Relaxed structures from a DFT study of these cases:
- a C vacancy with added H near the interface of nitrided SiO2 on the polar faces of 4H-SiC
- a C vacancy near the interface of nitrided SiO2 on the polar faces of 4H-SiC

They can include metastable forms and reference structures, such as a clean host or a free molecule. Learned potentials proposed many of the starting structures, and made any amorphous part.

A periodic cell (C82H4N13O62Si122, charge -2, net moment 1 μB), relaxed in r2SCAN:
283
Lattice="11.0972 0 0 -0.4268 11.089 0 -0.4669 -0.38 26.8402" pbc="T T T"
C 7.986 0.703 0.541
C 2.026 2.061 0.712
C 3.287 7.291 0.698
C 0.208 7.951 0.69
C 10.128 2.941 0.795
C 6.339 6.519 0.759
N 5.006 1.379 0.916
C 1.214 5.061 0.858
N 8.376 8.786 0.883
N 5.406 9.566 0.861
N 2.45 10.251 0.934
N 10.544 10.972 0.892
N 7.094 3.611 0.963
N 4.194 4.286 0.965
N 9.25 5.826 0.998
Si 9.73 1.135 1.315
Si 5.027 7.855 1.293
Si 1.995 8.553 1.34
Si 10.046 9.29 1.306
Si 7.105 10.006 1.262
Si 1.577 0.324 1.369
Si 6.68 1.906 1.355
Si 3.76 2.59 1.368
Si 0.764 3.336 1.43
Si 8.775 4.139 1.437
Si 5.842 4.778 1.442
Si 2.944 5.516 1.43
Si 8.049 7.078 1.411
Si 4.14 10.759 1.368
Si -0.159 6.252 1.471
C 1.579 0.379 3.246
C 9.684 1.134 3.208
C 6.712 1.859 3.236
C 4.995 7.774 3.198
C 1.993 8.498 3.227
C 10.127 9.241 3.209
C 7.132 10.029 3.181
C 4.144 10.734 3.244
C 3.714 2.592 3.253
C 0.746 3.336 3.287
C 8.831 4.09 3.295
C 5.857 4.83 3.299
C 2.884 5.564 3.288
C -0.12 6.289 3.312
C 7.981 7.058 3.278
Si 6.281 0.142 3.883
Si 3.289 0.87 3.898
Si 0.301 1.606 3.891
Si 8.409 2.354 3.896
Si 5.428 3.091 3.905
Si 2.454 3.829 3.918
Si 10.547 4.563 3.928
Si 7.557 5.33 3.93
Si 4.583 6.064 3.913
Si 1.591 6.785 3.913
Si 9.692 7.541 3.915
Si 6.7 8.299 3.87
Si 3.711 9.008 3.873
Si 0.724 9.74 3.885
Si 8.839 10.488 3.856
C 6.284 0.14 5.767
C 3.295 0.874 5.778
C 0.302 1.608 5.768
C 8.415 2.352 5.779
C 5.435 3.095 5.785
C 2.449 3.833 5.79
C 10.548 4.57 5.796
C 7.558 5.327 5.803
C 4.58 6.064 5.792
C 1.588 6.786 5.786
C 9.691 7.54 5.793
C 6.696 8.284 5.769
C 3.713 9.004 5.766
C 0.731 9.737 5.77
C 8.84 10.48 5.753
Si 1.591 0.369 6.417
Si 9.697 1.11 6.404
Si 6.71 1.858 6.422
Si 3.728 2.597 6.419
Si 0.735 3.333 6.412
Si 8.835 4.084 6.414
Si 5.851 4.825 6.431
Si 2.873 5.561 6.422
Si -0.124 6.304 6.418
Si 7.981 7.054 6.429
Si 4.992 7.788 6.428
Si 2.011 8.513 6.434
Si 10.126 9.262 6.428
Si 7.13 10.002 6.416
Si 4.145 10.731 6.421
C 1.597 0.372 8.271
C 9.698 1.104 8.274
C 6.712 1.866 8.299
C 3.736 2.603 8.283
C 0.734 3.34 8.279
C 8.827 4.091 8.278
C 5.848 4.825 8.311
C 2.877 5.555 8.292
C -0.133 6.307 8.285
C 7.983 7.052 8.313
C 4.99 7.782 8.308
C 2.009 8.493 8.296
C 10.131 9.265 8.312
C 7.132 9.996 8.3
C 4.163 10.735 8.278
Si 7.992 0.631 8.94
Si 4.998 1.359 8.947
Si 2.034 2.077 8.896
Si 10.097 2.838 8.872
Si 7.13 3.592 8.941
Si 1.161 5.093 8.898
Si 9.268 5.808 8.938
Si -0.082 -0.095 8.961
Si 4.142 4.322 8.956
Si 6.269 6.557 8.952
Si 3.279 7.279 8.96
Si 0.309 8.021 8.963
Si 8.421 8.784 8.952
Si 5.41 9.511 8.965
Si 2.465 10.221 9.041
C 2.038 2.123 10.74
C 10.082 2.843 10.719
C 7.992 0.64 10.832
C 4.993 1.379 10.825
C 7.132 3.599 10.832
C 1.154 5.109 10.759
C 9.258 5.798 10.836
C 6.271 6.561 10.843
C 8.415 8.798 10.843
C 5.365 9.516 10.848
C -0.057 -0.072 10.851
C 4.148 4.33 10.862
C 3.28 7.241 10.858
C 0.264 7.986 10.861
Si 0.727 3.338 11.165
Si 9.734 1.138 11.436
Si 6.682 1.861 11.437
Si 8.855 4.064 11.437
Si 7.988 7.063 11.437
Si 3.704 2.59 11.458
Si 5.86 4.832 11.474
Si 2.84 5.534 11.491
Si -0.132 6.275 11.488
Si 4.966 7.787 11.483
Si 1.986 8.465 11.527
Si 10.149 9.303 11.473
Si 7.077 10.014 11.45
Si 3.869 10.759 11.452
Si 1.763 0.419 11.572
H 1.579 9.938 11.552
C 0.722 3.325 12.893
C 9.716 1.177 13.337
C 6.673 1.883 13.315
C 7.994 7.063 13.308
C 7.104 10.014 13.346
C 3.679 2.606 13.386
C 8.89 4.054 13.361
C 5.896 4.836 13.394
C 2.819 5.497 13.436
C 4.959 7.728 13.413
C 1.955 8.441 13.444
C 10.117 9.316 13.398
C 4.12 10.71 13.412
C -0.141 6.249 13.451
C 1.563 0.443 13.617
Si 6.231 0.152 13.943
Si 0.347 1.84 13.938
Si 8.396 2.358 13.917
Si 2.205 3.734 13.899
Si -0.384 4.387 13.906
Si 7.652 5.335 13.921
Si 3.672 8.986 13.943
Si 8.803 10.557 13.938
Si 3.322 0.881 14.046
Si 5.412 3.127 13.981
Si 4.545 5.973 14.045
Si 9.676 7.587 13.956
Si 6.686 8.272 13.965
Si 1.556 6.715 14.102
Si 0.721 9.749 14.096
C 0.714 3.34 15.215
H 6.707 8.258 15.449
O 7.931 5.456 15.548
O 8.394 2.202 15.568
O 3.504 8.898 15.588
O 8.563 10.74 15.587
N 6.314 0.419 15.709
O 3.645 1.001 15.685
O 4.556 5.697 15.701
N 9.511 7.766 15.683
N 5.389 3.117 15.758
N 1.615 6.752 15.898
N 0.743 9.404 15.863
Si 7.934 0.761 16.183
Si 5.079 1.477 16.3
H 0.699 3.332 16.305
Si 2.138 8.399 16.295
Si 8.971 6.32 16.434
Si 5.006 4.502 16.718
Si -0.615 8.756 16.717
O 10.321 5.431 16.757
Si 0.589 6.235 17.197
O 6.105 5.169 17.734
O 7.951 0.874 17.775
O 3.905 3.94 17.829
O 8.205 6.782 17.76
O 0.01 7.662 17.767
O 2.589 8.373 17.84
O 9.751 9.673 17.848
O 4.947 1.541 17.933
Si 6.859 6.352 18.52
O 1.143 5.636 18.635
Si 4.002 2.599 18.74
O 5.936 7.677 18.698
O 0.27 0.654 18.834
O 2.525 1.977 18.958
Si 10 10.469 19.218
Si 7.625 0.391 19.263
O 6.03 10.346 19.324
Si 2.461 8.84 19.355
O 2.057 10.407 19.361
Si 1.722 0.734 19.553
Si 5.526 8.846 19.738
O 8.999 -0.233 19.809
O 7.417 5.823 19.942
Si 0.669 6.379 20.028
O 3.938 8.795 20.01
O 7.397 1.735 20.137
O 10.126 6.23 20.135
O 1.431 7.833 20.121
O 4.603 2.828 20.223
O -0.387 9.81 20.566
Si 8.787 5.529 20.749
O 8.912 3.898 20.861
O 6.222 8.454 21.141
O 1.426 0.862 21.161
Si 7.905 2.711 21.334
O 1.171 5.647 21.397
Si 5.113 2.623 21.734
Si 0.207 10.68 21.82
O 6.536 3.386 21.905
O 5.425 1.078 22.146
O 8.557 6.133 22.224
O 7.595 10.423 22.167
O 8.64 1.839 22.493
Si 6.598 9.207 22.501
O 10.525 0.061 22.767
O 3.976 3.123 22.755
O 1.256 9.911 22.794
Si 8.967 0.334 23
Si 1.277 5.784 22.996
O 5.302 9.815 23.245
O 2.329 6.927 23.441
Si 5.276 0.245 23.527
Si 7.718 6.607 23.496
O 7.32 8.16 23.453
O 1.822 4.378 23.552
O 6.387 5.7 23.666
O -0.114 6.129 23.733
O 3.715 0.232 23.864
Si 3.175 3.665 24.04
Si 2.03 10.365 24.151
O 8.623 0.015 24.567
O 4.58 7.32 24.665
O 6.143 0.872 24.764
O 4.19 4.684 24.778
Si 5.286 5.866 24.829
O 8.626 6.536 24.81
Si 2.984 7.527 24.784
O 2.572 9.065 24.918
O 1.498 0.136 25.115
O 2.641 2.532 25.061
Si 10.116 6.052 25.101
O -0.057 2.162 25.203
O 8.268 2.367 25.34
O 9.973 4.466 25.449
Si 7.6 0.865 25.517
Si 1.418 1.654 25.686
Si 9.73 2.91 25.825
O 2.53 6.708 26.114
O -0.293 7.149 26.113
O 6.12 5.88 26.202
H 0.793 4.688 26.609

A periodic cell (C82H4N13O62Si122, charge -1), relaxed in r2SCAN:
283
Lattice="11.0972 0 0 -0.4268 11.089 0 -0.4669 -0.38 26.8402" pbc="T T T"
C 7.98 0.706 0.535
C 2.021 2.065 0.707
C 3.282 7.293 0.689
C 0.203 7.954 0.681
C 10.124 2.945 0.79
C 6.336 6.522 0.753
N 5.001 1.384 0.91
C 1.211 5.065 0.852
N 8.369 8.789 0.875
N 5.401 9.569 0.854
N 2.445 10.255 0.928
N 10.537 10.975 0.885
N 7.09 3.616 0.961
N 4.191 4.291 0.96
N 9.244 5.83 0.996
Si 7.099 10.009 1.248
Si 9.723 1.139 1.302
Si 6.676 1.91 1.344
Si 5.023 7.858 1.278
Si 1.989 8.556 1.325
Si 10.039 9.293 1.29
Si 1.571 0.329 1.352
Si 3.755 2.596 1.355
Si 0.759 3.34 1.419
Si 8.771 4.142 1.428
Si 5.838 4.783 1.434
Si 2.941 5.519 1.42
Si 8.043 7.081 1.403
Si 4.135 10.763 1.351
Si -0.165 6.255 1.46
C 1.572 0.384 3.234
C 9.676 1.137 3.2
C 6.707 1.864 3.229
C 3.71 2.599 3.245
C 4.99 7.777 3.19
C 1.987 8.5 3.215
C 10.118 9.242 3.198
C 7.126 10.032 3.173
C 4.14 10.739 3.233
C 0.742 3.342 3.28
C 8.826 4.093 3.292
C 5.852 4.834 3.297
C 2.881 5.567 3.282
C -0.127 6.291 3.305
C 7.975 7.062 3.275
Si 8.832 10.491 3.843
Si 6.279 0.147 3.863
Si 3.284 0.878 3.874
Si 0.291 1.614 3.869
Si 8.403 2.358 3.886
Si 5.424 3.095 3.896
Si 2.45 3.834 3.91
Si 10.543 4.565 3.92
Si 7.552 5.333 3.924
Si 4.578 6.068 3.906
Si 1.585 6.784 3.893
Si 9.685 7.542 3.904
Si 6.694 8.303 3.861
Si 3.707 9.011 3.851
Si 0.713 9.742 3.858
C 0.288 1.619 5.748
C 0.717 9.739 5.745
C 8.831 10.482 5.748
C 6.286 0.148 5.753
C 3.288 0.884 5.758
C 8.412 2.355 5.776
C 5.432 3.1 5.782
C 2.446 3.839 5.79
C 10.545 4.571 5.795
C 7.554 5.328 5.802
C 4.575 6.07 5.792
C 1.578 6.779 5.77
C 9.683 7.539 5.787
C 6.688 8.288 5.768
C 3.706 9.01 5.751
Si 1.566 0.387 6.351
Si 9.689 1.111 6.395
Si 6.709 1.866 6.415
Si 3.727 2.606 6.41
Si 0.735 3.337 6.408
Si 8.832 4.086 6.41
Si 5.848 4.83 6.428
Si 2.87 5.569 6.42
Si -0.133 6.303 6.411
Si 7.973 7.055 6.424
Si 4.985 7.795 6.422
Si 1.992 8.498 6.375
Si 10.113 9.26 6.411
Si 7.123 10.005 6.41
Si 4.155 10.746 6.367
C 1.568 0.385 8.207
C 1.981 8.49 8.246
C 4.161 10.757 8.241
C 9.7 1.1 8.271
C 6.714 1.87 8.301
C 3.738 2.613 8.282
C 0.742 3.33 8.284
C 8.83 4.088 8.279
C 5.844 4.833 8.314
C 2.869 5.577 8.3
C -0.138 6.304 8.284
C 7.972 7.052 8.314
C 4.974 7.798 8.315
C 10.113 9.259 8.3
C 7.113 10.004 8.306
Si 2.432 10.237 8.709
Si -0.094 -0.115 8.949
Si 7.996 0.635 8.943
Si 5.005 1.385 8.945
Si 2.049 2.065 8.901
Si 10.102 2.833 8.872
Si 7.133 3.601 8.943
Si 1.158 5.088 8.9
Si 9.261 5.806 8.94
Si 8.401 8.783 8.95
Si 4.135 4.34 8.958
Si 6.256 6.565 8.955
Si 3.26 7.31 8.969
Si 0.28 8.018 8.956
Si 5.389 9.524 8.961
H 2.421 10.166 10.172
C 2.085 1.986 10.748
C 10.105 2.822 10.719
C -0.015 -0.134 10.84
C 8.019 0.641 10.839
C 5.051 1.444 10.838
C 7.15 3.622 10.835
C 1.158 5.079 10.759
C 9.251 5.793 10.838
C 6.24 6.582 10.849
C 8.374 8.795 10.844
C 4.131 4.367 10.866
C 3.206 7.365 10.883
C 0.212 7.967 10.864
C 5.306 9.561 10.869
Si 0.772 3.268 11.153
Si 9.785 1.112 11.437
Si 8.877 4.057 11.438
Si 7.971 7.056 11.444
Si 6.737 1.894 11.453
Si 3.704 2.61 11.466
Si 5.857 4.843 11.481
Si 2.817 5.587 11.499
Si -0.137 6.247 11.495
Si 4.928 7.809 11.503
Si 10.109 9.281 11.479
Si 7.07 10.029 11.467
Si 1.894 0.114 11.617
Si 1.821 8.594 11.616
Si 4.025 10.902 11.583
C 0.761 3.296 12.88
C 9.757 1.153 13.338
C 6.71 1.882 13.331
C 7.998 7.053 13.313
C 3.706 2.597 13.395
C 8.915 4.04 13.358
C 5.908 4.834 13.397
C 2.827 5.497 13.441
C 4.96 7.731 13.43
C 10.125 9.296 13.409
C 7.119 10.009 13.359
C -0.127 6.228 13.459
C 1.953 8.436 13.494
C 4.172 10.717 13.475
C 1.629 0.379 13.612
Si 0.397 1.804 13.907
Si 8.439 2.347 13.928
Si 2.231 3.722 13.897
Si -0.357 4.356 13.899
Si 7.669 5.32 13.925
Si 6.283 0.159 13.993
Si 5.44 3.127 13.997
Si 9.683 7.566 13.97
Si 6.697 8.263 13.978
Si 3.681 8.979 13.989
Si 8.825 10.542 13.953
Si 3.355 0.883 14.094
Si 4.553 5.967 14.055
Si 1.564 6.699 14.13
Si 0.724 9.724 14.146
C 0.747 3.293 15.2
O 7.945 5.43 15.549
H 6.713 8.253 15.461
O 8.448 2.194 15.575
O 3.494 8.909 15.622
O 8.588 10.732 15.597
N 6.355 0.432 15.741
O 3.678 1.011 15.721
O 4.56 5.692 15.705
N 9.514 7.741 15.693
N 5.418 3.122 15.768
N 1.621 6.739 15.918
N 0.73 9.391 15.902
Si 7.98 0.765 16.213
Si 5.117 1.491 16.333
H 0.727 3.278 16.29
Si 2.129 8.387 16.33
Si 8.986 6.286 16.443
Si 5.015 4.505 16.733
O 10.342 5.4 16.747
Si -0.63 8.731 16.747
Si 0.596 6.212 17.219
O 6.109 5.173 17.743
O 7.992 0.883 17.798
O 3.907 3.934 17.825
O 8.228 6.747 17.769
O 0.003 7.634 17.784
O 2.587 8.352 17.865
O 9.725 9.641 17.873
O 4.985 1.558 17.958
Si 6.874 6.348 18.533
O 1.151 5.618 18.651
O 5.969 7.686 18.69
O 0.3 0.613 18.812
Si 4.012 2.603 18.756
O 2.545 1.957 18.956
Si 10.011 10.454 19.231
Si 7.646 0.398 19.287
O 6.056 10.347 19.328
Si 2.481 8.824 19.384
O 2.088 10.393 19.388
Si 1.74 0.715 19.556
Si 5.553 8.845 19.741
O 9.025 -0.213 19.836
O 7.423 5.819 19.956
Si 0.679 6.365 20.047
O 3.967 8.777 20.015
O 10.135 6.226 20.146
O 1.448 7.815 20.141
O 7.404 1.743 20.151
O 4.605 2.854 20.234
O -0.373 9.792 20.571
Si 8.795 5.531 20.765
O 8.919 3.902 20.883
O 6.252 8.449 21.14
O 1.42 0.858 21.157
Si 7.912 2.716 21.353
O 1.179 5.624 21.407
Si 5.116 2.633 21.745
Si 0.212 10.672 21.824
O 6.541 3.388 21.923
O 5.416 1.082 22.142
O 8.562 6.151 22.232
O 7.591 10.431 22.175
O 8.649 1.841 22.506
Si 6.601 9.209 22.505
O 10.529 0.051 22.769
O 3.976 3.131 22.763
O 1.264 9.908 22.795
Si 8.975 0.333 23.005
Si 1.28 5.78 23.005
O 5.29 9.812 23.227
O 2.333 6.926 23.439
Si 5.272 0.243 23.519
Si 7.716 6.617 23.501
O 7.316 8.17 23.471
O 1.819 4.38 23.579
O 6.386 5.707 23.664
O -0.114 6.134 23.731
O 3.715 0.234 23.872
Si 3.178 3.667 24.05
Si 2.032 10.364 24.155
O 8.634 0.016 24.575
O 4.58 7.323 24.678
O 6.145 0.865 24.755
O 4.194 4.685 24.79
Si 5.288 5.868 24.828
O 8.622 6.54 24.817
Si 2.983 7.528 24.782
O 2.569 9.064 24.926
O 1.495 0.135 25.116
O 2.647 2.53 25.07
Si 10.114 6.055 25.094
O -0.06 2.165 25.198
O 8.262 2.371 25.339
O 9.971 4.471 25.449
Si 7.599 0.867 25.507
Si 1.415 1.655 25.678
Si 9.726 2.914 25.815
O 2.523 6.705 26.11
O -0.293 7.151 26.109
O 6.127 5.879 26.201
H 0.79 4.693 26.603

A periodic cell (C82H4N13O62Si122, charge -1), relaxed in r2SCAN:
283
Lattice="11.0972 0 0 -0.4268 11.089 0 -0.4669 -0.38 26.8402" pbc="T T T"
C 7.975 0.717 0.533
C 2.016 2.077 0.706
C 3.278 7.306 0.694
C 0.199 7.968 0.684
C 10.118 2.956 0.787
C 6.331 6.536 0.758
N 4.995 1.395 0.912
C 1.206 5.081 0.853
N 8.364 8.803 0.881
N 5.396 9.581 0.859
N 2.44 10.267 0.931
N 10.532 10.987 0.885
N 7.083 3.627 0.961
N 4.183 4.306 0.964
N 9.241 5.845 1
Si 9.716 1.15 1.3
Si 6.67 1.92 1.344
Si 5.017 7.872 1.287
Si 1.986 8.569 1.331
Si 10.035 9.307 1.293
Si 7.093 10.022 1.254
Si 1.566 0.341 1.354
Si 3.749 2.608 1.355
Si 0.754 3.354 1.413
Si 8.765 4.155 1.425
Si 5.831 4.796 1.434
Si 2.934 5.535 1.426
Si 8.039 7.095 1.407
Si 4.129 10.774 1.357
Si -0.167 6.271 1.464
C 1.565 0.398 3.235
C 9.666 1.149 3.195
C 6.7 1.874 3.231
C 3.704 2.613 3.244
C 4.982 7.793 3.2
C 1.983 8.516 3.223
C 10.113 9.257 3.202
C 7.117 10.045 3.181
C 4.133 10.751 3.239
C 0.736 3.359 3.272
C 8.82 4.106 3.288
C 5.846 4.849 3.297
C 2.873 5.585 3.289
C -0.128 6.309 3.31
C 7.969 7.076 3.278
Si 8.825 10.503 3.844
Si 6.266 0.158 3.877
Si 3.279 0.891 3.876
Si 0.28 1.631 3.858
Si 8.396 2.37 3.882
Si 5.419 3.109 3.892
Si 2.444 3.849 3.904
Si 10.536 4.582 3.913
Si 7.547 5.346 3.922
Si 4.573 6.082 3.91
Si 1.581 6.807 3.911
Si 9.68 7.556 3.906
Si 6.688 8.315 3.867
Si 3.698 9.027 3.869
Si 0.709 9.755 3.866
C 0.271 1.642 5.726
C 6.264 0.156 5.774
C 3.281 0.899 5.756
C 8.402 2.367 5.771
C 5.431 3.114 5.775
C 2.439 3.856 5.782
C 10.536 4.592 5.785
C 7.55 5.341 5.8
C 4.571 6.083 5.796
C 1.578 6.814 5.798
C 9.677 7.552 5.788
C 6.681 8.298 5.775
C 3.697 9.026 5.776
C 0.712 9.755 5.754
C 8.821 10.493 5.75
Si 1.554 0.411 6.333
Si 9.681 1.126 6.383
Si 6.701 1.876 6.414
Si 3.727 2.621 6.392
Si 0.721 3.357 6.384
Si 8.827 4.098 6.403
Si 5.845 4.842 6.424
Si 2.864 5.583 6.419
Si -0.137 6.321 6.412
Si 7.97 7.066 6.423
Si 4.978 7.806 6.431
Si 1.992 8.543 6.437
Si 10.108 9.272 6.41
Si 7.111 10.015 6.416
Si 4.122 10.757 6.414
C 1.53 0.446 8.155
C 9.683 1.111 8.26
C 6.709 1.877 8.301
C 3.745 2.63 8.258
C 0.725 3.365 8.254
C 8.828 4.095 8.273
C 5.848 4.84 8.312
C 2.867 5.584 8.297
C -0.14 6.318 8.287
C 7.973 7.058 8.315
C 4.971 7.801 8.326
C 1.984 8.551 8.338
C 10.111 9.265 8.3
C 7.101 10.006 8.312
C 4.115 10.768 8.301
Si 2.036 2.121 8.824
Si -0.102 -0.096 8.909
Si 7.99 0.637 8.938
Si 5.002 1.389 8.944
Si 10.1 2.838 8.859
Si 7.134 3.603 8.938
Si 4.143 4.343 8.947
Si 1.154 5.1 8.892
Si 9.262 5.809 8.934
Si 8.401 8.789 8.949
Si 2.34 10.358 8.928
Si 6.261 6.569 8.954
Si 3.26 7.307 8.973
Si 0.284 8.025 8.966
Si 5.367 9.532 8.97
C 2.114 2.074 10.668
C 10.118 2.807 10.707
C 0.052 -0.151 10.807
C 8.044 0.621 10.835
C 5.067 1.423 10.838
C 7.163 3.603 10.831
C 1.167 5.061 10.756
C 9.258 5.772 10.834
C 6.268 6.567 10.849
C 8.406 8.788 10.845
C 4.169 4.327 10.858
C 3.267 7.224 10.886
C 0.232 7.929 10.879
C 5.301 9.534 10.877
Si 2.053 0.232 11.15
Si 0.774 3.266 11.149
H 2.185 9.612 11.247
Si 9.822 1.094 11.435
Si 8.887 4.034 11.435
Si 7.994 7.046 11.445
Si 6.757 1.876 11.453
Si 3.736 2.597 11.463
Si 5.881 4.826 11.48
Si 2.85 5.491 11.502
Si -0.143 6.204 11.501
Si 4.958 7.77 11.513
Si 10.155 9.275 11.487
Si 7.087 10.011 11.47
Si 1.893 8.246 11.632
Si 4.044 10.889 11.583
C 0.775 3.259 12.875
C 9.771 1.129 13.33
C 6.721 1.859 13.328
C 8.014 7.031 13.313
C 3.715 2.569 13.391
C 8.927 4.015 13.353
C 5.923 4.81 13.393
C 2.84 5.458 13.444
C 4.977 7.703 13.432
C 10.141 9.276 13.408
C 7.129 9.988 13.36
C -0.118 6.195 13.46
C 1.964 8.39 13.481
C 4.166 10.695 13.465
C 1.63 0.356 13.697
Si 0.425 1.755 13.909
Si 8.454 2.32 13.921
Si 2.238 3.685 13.902
Si -0.344 4.317 13.9
Si 7.683 5.296 13.924
Si 8.84 10.522 13.949
Si 6.287 0.137 13.99
Si 5.45 3.101 13.994
Si 9.698 7.545 13.97
Si 6.714 8.241 13.98
Si 3.693 8.95 13.978
Si 3.337 0.853 14.103
Si 4.568 5.938 14.056
Si 1.571 6.65 14.146
Si 0.739 9.723 14.139
C 0.753 3.275 15.197
O 7.955 5.407 15.547
H 6.728 8.232 15.463
O 8.464 2.171 15.568
O 3.499 8.874 15.607
O 8.603 10.709 15.594
N 6.371 0.409 15.736
O 3.707 0.993 15.723
O 4.576 5.673 15.704
N 9.526 7.715 15.692
N 5.438 3.105 15.764
N 1.635 6.697 15.923
N 0.749 9.339 15.893
Si 7.996 0.743 16.207
Si 5.138 1.474 16.333
H 0.735 3.268 16.287
Si 2.142 8.35 16.33
Si 8.993 6.264 16.443
Si 5.029 4.485 16.731
Si -0.611 8.702 16.744
O 10.345 5.373 16.754
Si 0.603 6.178 17.224
O 6.116 5.157 17.747
O 8.005 0.868 17.791
O 3.914 3.914 17.816
O 8.229 6.734 17.763
O 0.017 7.604 17.783
O 2.612 8.31 17.861
O 9.752 9.62 17.867
O 5.009 1.548 17.959
Si 6.876 6.339 18.533
Si 4.02 2.585 18.749
O 1.156 5.59 18.659
O 5.967 7.675 18.687
O 0.292 0.609 18.819
O 2.554 1.931 18.937
Si 10.015 10.435 19.229
Si 7.65 0.382 19.278
O 6.051 10.34 19.314
O 2.075 10.367 19.349
Si 2.485 8.804 19.373
Si 1.743 0.696 19.541
Si 5.553 8.839 19.734
O 9.02 -0.252 19.823
O 7.426 5.82 19.958
Si 0.681 6.351 20.048
O 3.967 8.775 20.014
O 7.416 1.726 20.146
O 10.137 6.218 20.146
O 1.452 7.8 20.134
O 4.599 2.843 20.231
O -0.369 9.78 20.573
Si 8.797 5.523 20.765
O 8.919 3.894 20.871
O 1.445 0.835 21.146
O 6.256 8.451 21.133
Si 7.913 2.708 21.345
O 1.178 5.619 21.414
Si 5.114 2.63 21.741
Si 0.218 10.665 21.821
O 6.542 3.383 21.908
O 5.414 1.081 22.139
O 8.566 6.134 22.236
O 7.595 10.433 22.175
O 8.649 1.843 22.506
Si 6.604 9.21 22.498
O 10.534 0.061 22.758
O 3.98 3.136 22.763
O 1.26 9.902 22.803
Si 8.979 0.336 23.004
Si 1.28 5.783 23.011
O 5.293 9.811 23.223
O 2.331 6.932 23.442
Si 5.272 0.241 23.516
Si 7.718 6.615 23.5
O 7.321 8.167 23.459
O 1.822 4.384 23.585
O 6.388 5.706 23.669
O -0.113 6.139 23.737
O 3.714 0.232 23.869
Si 3.182 3.67 24.052
Si 2.03 10.366 24.159
O 8.639 0.021 24.574
O 4.58 7.327 24.672
O 6.146 0.864 24.751
O 4.197 4.687 24.794
Si 5.288 5.874 24.831
O 8.622 6.549 24.819
Si 2.984 7.533 24.785
O 2.57 9.069 24.933
O 1.494 0.142 25.116
O 2.65 2.531 25.069
Si 10.113 6.064 25.099
O -0.061 2.174 25.197
O 8.26 2.377 25.335
Si 7.599 0.871 25.504
O 9.967 4.479 25.451
Si 1.413 1.662 25.677
Si 9.723 2.921 25.812
O 2.528 6.712 26.115
O -0.294 7.162 26.113
O 6.123 5.895 26.205
H 0.79 4.715 26.603
